Simulation summary

cubic TaC, V_Ta-Nb_Ta associate, lowest-energy state along the hop path by RPBE (remark: a rival form or path lies close; not checked against measurements) -> V_rel -2.4 Å3
dissociation of adsorbed SiI3OCH3 to adsorbed CH3O and SiI3 on Si-terminated HfSi(210) (lattice constants b < c < a) by optB88-vdW//rev-vdW-DF2 (remark: not checked against measurements; an adsorbate has partly split) -> reaction energy for separately adsorbed reactants and products -0.64 eV
dried amorphous SiO2, with strained, exposed Si and 1.4 free OH per nm², reaction O-H* + WF6 → O-WF5* + HF (first ligand exchange), in-plane supercell area of 1.45 nm² by HSE06-D3(BJ)//r2SCAN+rVV10 (remark: r2SCAN+rVV10 missed its lab check on barriers; one patch of a glass that a learned potential made) -> energy of the activated complex with the isolated reactants taken as zero 0.33 eV, reverse barrier from the adsorbed products 1.16 eV
amorphous In-Ga oxide (In:Ga = 2:1), hydroxyl's O at interstitial H (charge +1) by r2SCAN with a full core hole (remark: such values missed their lab check; a learned potential made the glass; some sites include a lasting rearrangement of the glass) -> O K-edge XANES onset energy shift with respect to the same atom in the defect-free host, 33-site average 1.76 eV, defect-induced shift of the O K-edge XAS onset for the same atom (lowest of 33 sites) 1.06 eV, chemical shift of the O K absorption edge onset relative to the same atom with no defect (top of the range over 33 sites) 2.39 eV, 1σ scatter of the energy shift of the O K-edge XAS onset over 33 sites 0.33 eV, shift of the O K-edge absorption onset relative to the same atom without the defect, mean over the 7 sites bonded to 2 In 1.42 eV, O K-edge XAS onset shift vs. the same atom without the defect (mean of the 4 sites with 2 In and 1 Ga nearest neighbors) 1.99 eV
wurtzite GaN in P63mc, Mn on Ga's site next to interstitial N, charge -1, Cs symmetry, local vibrational mode: the 3rd highest of 3, in a phonon gap by DFT-r2SCAN (remark: its lab check passed, but had no case like this) -> ν_harm 436 cm-1, harmonic vibrational frequency with the defect's ¹⁴N replaced by ¹⁵N 431 cm-1, harmonic LVM frequency (¹⁵N instead of ¹⁴N on one atom 1.43 Å away from the defect nitrogen) 430 cm-1
COOH adsorbed on an Ir(111) slab already carrying 2.5 Me-amd per nm², 1.61 nm² cell, Me-amd: N,N'-dimethylacetamidinate by optB88-vdW//rev-vdW-DF2 (remark: the same calculation in rev-vdW-DF2 missed its lab check on clean surfaces; the clean surface's cell may differ in width) -> adsorption energy relative to that on the clean surface (positive = destabilized) -0.03 eV
Ta2AlC (tantalum aluminum carbide) in P6_3/mmc, one B atom captured by the C monovacancy, B adjacent to 6 Ta by DFT-r2SCAN (remark: not checked against measurements; the lowest interstitial has a host atom off its site, which may take a high barrier to reach; in the undisturbed crystal it would dissolve less, bind to vacancies more strongly and perhaps move faster) -> interstitial B–vacancy binding energy without zero-point correction (positive = attractive) 3.01 eV, vacancy trapping energy of interstitial boron with zero-point correction (positive when trapping is favorable) 3.01 eV
GaAs (gallium arsenide), C_As-As_Ga associate, charge 0, C3v symmetry, atom: the defect's C, with 1 As and 3 Ga as neighbours by DFT-r2SCAN -> highest single-atom vibrational wavenumber with all other atoms frozen 509 cm-1, second-highest vibrational wavenumber from the single-atom partial Hessian (all other atoms frozen) 508 cm-1, lowest principal Einstein frequency of the atom with the rest of the lattice held fixed 427 cm-1
an extra F atom in amorphous Al60Ti40, in one cell, at the most stable site, with nearby atoms Ti 2.05, Ti 2.05, Ti 2.11, Ti 2.14 Å away by DFT-r2SCAN (remark: a learned potential made the glass) -> lowest of the three normal-mode frequencies of fluorine in a rigid host 237 cm-1, ν_2 of F (fixed host, ν_1 ≤ ν_2 ≤ ν_3) 340 cm-1, F vibrational frequency (frozen host, highest of three modes) 394 cm-1
oxygen vacancy with incorporated hydrogen near the interface between amorphous Al2O3 and the amorphous SiO2 beneath it, distance from interface 2 into the amorphous Al2O3: 1.2 Å by DFT-r2SCAN (remark: one site in one model; the passivant doesn't stay bonded at the defect; includes a wider rearrangement of the stack; an unsure charge correction; the same calculation in HSE06 missed its lab check) -> ε(+3/+1) − E_VBM, a-Al2O3 1.42 eV
amorphous In-Ga-Zn oxide (In:Ga:Zn = 2:1:3), O atom (of a hydroxyl; neighbours Zn at 2.03 Å (which has 4 O), In at 2.16 Å (5 O), In at 2.41 Å (6 O); H at 1.019 Å; 1.02 Å from the defect) at interstitial H (charge +1; as a hydroxyl; nearest metals Zn at 2.4 Å, Zn at 2.4 Å, In at 2.7 Å, In at 2.8 Å and In at 2.8 Å), 1 eV broadening, energy scale calibrated to ZnO's measured peak by r2SCAN with half a core hole (remark: not checked against measurements; a learned potential made the glass) -> σ_peak (O K-edge absorption, 1st of 2 peaks) 0.75 Mb, X-ray absorption cross-section σ at the 2nd of 2 O K-edge peaks 1.79 Mb
atomic Co adsorbed on Al/Co-terminated CoAl(110) precovered with 2.2 I per nm², in-plane cell area 0.91 nm² by optB88-vdW//rev-vdW-DF2 (remark: the same calculation in rev-vdW-DF2 missed its lab check on clean surfaces) -> formation energy relative to Co(s) 0.97 eV
single Pd atom adsorbed on the pristine β-Mo2N(001) surface by transition-state theory on rev-vdW-DF2 (remark: the same calculation in r2SCAN+rVV10 missed its lab check on barriers) -> single-path hopping rate in the second most favourable direction at 25 °C 7.5e-11 s⁻¹, single-path hopping rate in the second most favourable direction at 100 °C 2.6e-06 s⁻¹, single-path hopping rate in the second most favourable direction at 250 °C 0.37 s⁻¹, single-path hopping rate in the second most favourable direction at 400 °C 270 s⁻¹
wz-AlN:Mg,Zr with 8.33% Mg and 8.33% Zr as percentages of all cation sites, ε = 0% (biaxial), (0001) film, Al40Mg4Zr4N48 SQS supercell, collective wurtzite-to-wurtzite inversion via the layered-hexagonal geometry by HSE06 on r2SCAN+rVV10 geometries (remark: not checked against measurements) -> polarization reversal barrier 318.2 meV per formula unit
α-Al2O3 in R-3c, W on Al's site, net spin 3 μB at charge 0 and 2 μB at charge -1 by DFT-HSE06 (remark: a lower state was found) -> configuration-coordinate difference ΔQ between the q = 0 and q = -1 equilibrium geometries 2.27 amu^½ Å, largest atomic displacement between the 0 and -1 charge states 0.15 Å
interstitial oxygen close to the interface between Al2O3 and GaN(0001), 2.2 Å into the GaN from interface 1, the Ga face, (0001), of GaN against Al2O3, bonded to 4 Ga at charge +2, bonded to 3 Ga at charge -2, Fermi level at the VBM of GaN, against O2 molecules by HISS (remark: one site in one model; not converged with the cell's size; not checked against measurements) -> E^f (q = -2) 7.47 eV
cyclo[CCHCHCHCH] adsorbed on Si/Ti-terminated C54-TiSi2(131) (axes a < b < c) by rev-vdW-DF2 (remark: this method missed its lab check) -> formation energy w.r.t. CH4(g) + H2(g) 4.18 eV
hydrogen-passivated Si(100)-2×1 surface with one H bonded to each dimer Si atom, reaction Si-H* + In(acac)3 → Si-In(acac)2* + Hacac (ligand exchange on a hydrogen-ended surface), in-plane supercell area of 1.18 nm² by transition-state theory on HSE06-D3(BJ)//r2SCAN+rVV10 with a ωB97M-V cluster correction (remark: not checked against measurements; crowded by its periodic images) -> base-10 logarithm of the forward reaction rate constant (s⁻¹) from the adsorbed complex at 100 °C -12.2, base-10 logarithm of the forward reaction rate constant (s⁻¹) from the adsorbed complex at 200 °C -6.9, base-10 logarithm of the forward reaction rate constant (s⁻¹) from the adsorbed complex at 300 °C -3.4, base-10 logarithm of the forward reaction rate constant (s⁻¹) from the adsorbed complex at 400 °C -1.0
Al4Sb3As in P-43m, S on Sb's site, an ordered alloy, in the growth that favours it most, with chemical potentials relative to the elements of -2.1 eV for S and -0.48 eV for Sb by r2SCAN+rVV10 with HSE06 band edges (remark: not checked against measurements) -> ΔE_f(q = +1) with the Fermi energy at the VBM 0.06 eV, ΔE_f(q = -1) with the Fermi energy at the VBM 2.94 eV, formation energy with the Fermi level at midgap 0.77 eV
monoclinic ZrO2 in P2_1/c, Y_Zr-Mg_Zr associate, charge 0, spin 1/2, about C1 symmetry, nucleus: O with 1 O at 1.32 Å, 1 Mg at 2.30 Å and 1 Zr at 2.32 Å, with the most spin by PBEsol on HSE06 geometries (remark: the sign means little, as η is near 1) -> ¹⁷O quadrupole coupling constant 13.6 MHz
CH3CH(CH3)OH* → CH3CH(CH2)OH* + H* on Mo(110) already carrying 10.7 × 10¹⁴ CO/cm², in-plane cell area 1.12 nm² by optB88-vdW//rev-vdW-DF2 (remark: the same calculation in rev-vdW-DF2 missed its lab check on clean surfaces' barriers) -> forward activation barrier from the adsorbed reactant 1.21 eV, transition-state energy referenced to the vapor-phase reactant 0.85 eV
F adsorbed on clean InP(110), coverage 20.4 nm⁻², removal of one surface atom as PF3(g), surface area of 1.47 nm² per cell by HSE06//r2SCAN+rVV10 (remark: not checked against measurements; a rebuilt layer, which a real surface needn't reach; an upper bound) -> energy cost of removal at the easiest site found, with any ligands abstracted from the surface -0.10 eV
amorphous Ga-Zn oxide (Ga:Zn = 1:1), O atom (bonded to 1 Ga and 3 Zn; 3.75 Å from the defect) at an O vacancy (charge 0; the missing O was bonded to 1 Ga and 3 Zn; nearest metals Zn at 1.4 Å, Zn at 1.8 Å, Zn at 2.1 Å, Ga at 2.2 Å and Ga at 3.5 Å) by DFT-r2SCAN (remark: such values missed their lab check; a learned potential made the glass) -> nuclear quadrupole coupling constant C_Q of ¹⁷O -3.14 MHz, quadrupolar asymmetry parameter η_Q 0.89
polar orthorhombic (Pca21) HfO2 with Al on 6.25% of the cation sites and H on 3.12% of the anion sites, stress-free, one quasi-random Hf30Al2O62H2 cell, uniform polarization reversal through the tetragonal structure by HSE06 on r2SCAN+rVV10 geometries (remark: the tetragonal structure is distorted) -> computed band gap E_g (at the transition state) 6.0 eV
non-crystalline InGaZnO4, O atom (bonded to 1 In and 2 Ga; 2.65 Å from the defect) at an O vacancy holding one H (charge -1; as H on metal; the missing O was bonded to 1 In, 2 Ga and 1 Zn; nearest metals Ga at 1.5 Å, Zn at 1.7 Å, In at 2.4 Å, Ga at 2.5 Å and Ga at 2.9 Å) by DFT-r2SCAN (remark: not checked against measurements; a learned potential made the glass; it may ionize in a larger cell; metals trap two of the electrons, and in HSE06 such forms are almost never as stable as charge +1; without the cell's charged background, about 0.2 eV higher per unit of positive charge; with the core hole its sign may differ) -> ΔE_B(O 1s, initial state) with respect to the pristine-film O average 0.24 eV, O 1s binding energy shift without final-state effects, relative to the same atom in the absence of the defect 0.00 eV
bixbyite Y2O3, V_O-N_O associate, charge +2, spin 1/2, about C1 symmetry, nucleus: O with 4 Y at 2.24 to 2.34 Å, 2.89 Å from the atom with the most spin by r2SCAN on HSE06 geometries (remark: in a test radical the isotropic part was over 25% off the all-electron value) -> a_iso(¹⁷O) -8.98 MHz, uniaxial hyperfine constant b of the oxygen-17 nucleus (A∥ = a + 2b) -6.99 MHz
AlMe2(OiPr) adsorbed on a free monolayer of WS2, non-dissociative adsorption, θ = 0.72 nm⁻² by r2SCAN+rVV10 (remark: not checked against measurements; counts from the monomer, though the vapour can be largely dimers) -> adsorbate binding energy E_b (more negative = stronger binding) -0.67 eV
amorphous Ga-Zn oxide (Ga:Zn = 2:1), O atom (bonded to 2 Ga and 1 Zn; 3.71 Å from the defect) at interstitial H (charge -1; as a hydroxyl; nearest metals Zn at 2.3 Å, Ga at 2.5 Å, Ga at 3.1 Å, Zn at 3.4 Å and Ga at 3.4 Å) by HSE06 on r2SCAN geometries (remark: such values missed their lab check; a learned potential made the glass; metals trap two of the electrons) -> nuclear quadrupole coupling constant C_Q of ¹⁷O 5.40 MHz
O vacancy in amorphous In-Ga-Sn-Zn oxide (In:Ga:Sn:Zn = 2:1:1:2), per-site values, averaged by DD-PBE0 (remark: a learned potential made the glass; leaves out levels buried in the valence band, so may be too shallow; some of its traps are shallow in r2SCAN, and may ionise in a larger cell) -> E_KS − E_CBM for the filled defect level, q = 0 -1.85 eV
2H-MoS2 (space group P63/mmc) with Te replacing 2.08% of the S atoms (7.7×10²⁰ cm⁻³), bulk layered material, ordered neutral dopants, lattice constants fixed at pristine r2SCAN+rVV10 values, SOC neglected by r2SCAN on r2SCAN+rVV10 geometries (remark: not checked against measurements) -> computed bandgap of the undoped material 1.030 eV, computed doped-supercell band gap (filled to empty bands, sampled k-points) 0.972 eV
BAs (space group F-43m) doped with 5.7×10²⁰ cm⁻³ Sn occupying 1.56% of the B sublattice, neutral dopants in a periodic supercell, undoped r2SCAN lattice parameters, without SOC by DFT-r2SCAN (remark: the same calculation in HSE06 missed its lab check) -> computed ΔE_g on doping (host-like band edges) -0.058 eV
HfSiO4 in I4_1/amd, La_Hf-F_O associate, charge -1, spin 1/2, about Cs symmetry, nucleus: Hf with 7 O at 2.07 to 2.22 Å and 1 F at 2.37 Å, 3.31 Å from the atom with the most spin by DFT-HSE06 (remark: this charge is never the stable one; the isotropic part lacks core polarization) -> A_iso(¹⁷⁷Hf) 13.3 MHz, axial part (A∥ − A_iso)/2 of the ¹⁷⁷Hf hyperfine tensor 1.17 MHz